Simulation summary

Formula & Case & Theory & Mean distance from H to 2 Ga neighbours (for the defect's H) [Å] & Mean distance from O to 2 Ga neighbours (for the defect's O) [Å] \\
\hline
alpha-GaN & pair made of an O-for-N substitution and H at an interstitial site, charge state 0, Cs symmetry & PBEsol at r2SCAN's lattice & 1.719 & 1.931 \\